Calculated properties

4H-SiC [P63mc], Au on Si's site, 4H polytype, charge 0, spin 3/2, on the hexagonal site of Si, about C3v symmetry, nucleus: Si with 4 C at 1.85 to 1.89 Å, 3.11 Å from the atom with the most spin, mean of 6 alike; DD-PBE0 on HSE06 geometries; net spin on the atom (in its Voronoi cell): 0.019 electrons